DFT results

We ran PBEsol on a neutral Ge-on-Si antisite (site 2 of 2) in SnSi2Ge3 [P3m1] (24-atom cell, from the pure elements) (remark: doubtful: it includes the strain energy of another functional's geometry) and found that its energy of formation is -0.16 eV.

When neutral $\mathrm{v_{Y}}$ in YGa$_2$N$_3$ [#156] (supercell size: 24 atoms, reference: pure elements) is calculated with r2SCAN, the energy of formation is 4.56 eV.